DFT results

At the r2SCAN+rVV10 level, one S atom on free-standing monolayer 1H-MoS2 with O in place of one S of the upper face (at the transition state for permeation) (remark: bonds of the sheet break open; the guest pulls one of the sheet's atoms from its place; changing places with one of the sheet's atoms may be far easier; within the noise) shows a harmonic wavenumber of the guest with the sheet held still (3rd highest mode) of 45 cm-1.
According to r2SCAN+rVV10, one NH3 molecule on free-standing monolayer 1H-MoS2 with a vacancy of one Mo and all its six S neighbours (at the transition state for permeation) (remark: the gas bonds to the opening on its way, and may stay there; the molecule can also react with the sheet) has a harmonic wavenumber of the guest with the sheet held still (7th highest mode) of 541 cm-1, a harmonic wavenumber of the guest with the sheet held still (8th highest mode) of 521 cm-1, a harmonic wavenumber of the guest with the sheet held still (9th highest mode) of 310 cm-1, a harmonic wavenumber of the guest with the sheet held still (10th highest mode) of 213 cm-1, a harmonic wavenumber of the guest with the sheet held still (11th highest mode) of 116 cm-1 and an imaginary wavenumber along the path with the sheet held still of 177 cm-1.
At the r2SCAN+rVV10 level, one Cl atom on free-standing monolayer h-BN with a four-atom hole (one B and its three neighbours) (where it comes down on the surface) (remark: within the noise) shows a harmonic wavenumber of the guest with the sheet held still (3rd highest mode) of 99 cm-1.
According to r2SCAN+rVV10, one Xe atom on a free-standing graphene sheet with the six carbons of one ring removed (at the transition state for permeation) (remark: within the noise) has a harmonic wavenumber of the guest with the sheet held still (highest mode) of 82 cm-1, a harmonic wavenumber of the guest with the sheet held still (2nd highest mode) of 81 cm-1 and an imaginary wavenumber along the path with the sheet held still of 33 cm-1.
At the r2SCAN+rVV10 level, one F atom on free-standing graphene with a four-atom hole (one C and its three neighbours) whose 6 rim atoms each carry one H (at the transition state for passing through) (remark: within the noise) shows a harmonic wavenumber of the guest with the sheet held still (3rd highest mode, negative if imaginary) of -92 cm-1.
According to r2SCAN+rVV10, one C atom on free-standing monolayer 1H-WSe2 lacking two Se atoms, one from each face and as near each other as possible (where it comes down on the surface) has a harmonic wavenumber of the guest with the sheet held still (highest mode) of 750 cm-1, a harmonic wavenumber of the guest with the sheet held still (2nd highest mode) of 745 cm-1 and a harmonic wavenumber of the guest with the sheet held still (3rd highest mode) of 463 cm-1.
At the r2SCAN+rVV10 level, one Se atom on free-standing graphene with an O-substituted divacancy (4 rim atoms replaced) (at the transition state for permeation) (remark: bonds of the sheet break open) shows a harmonic wavenumber of the guest with the sheet held still (highest mode) of 357 cm-1 and a harmonic wavenumber of the guest with the sheet held still (2nd highest mode) of 239 cm-1.